DFT results

We ran r2SCAN meta-GGA on an H atom (neighbours Zn at 1.73 Å (which has 3 O), In at 1.87 Å (3 O); nearest O at 2.65 and 2.69 Å) at an O vacancy holding one H (charge +1; as H on metal; the missing O was bonded to 2 In and 1 Ga; nearest metals Ga at 1.9 Å, In at 2.4 Å, In at 2.9 Å, Zn at 3.3 Å and Zn at 4.0 Å) in reduced-density amorphous InGaZnO4 (ρ = 4.75 g cm⁻³) (remark: such values missed their lab check, which had only other elements; a learned potential made the glass) and found that its quadrupolar coupling C_Q(²H) is 0.050 MHz and its EFG asymmetry parameter η is 0.55.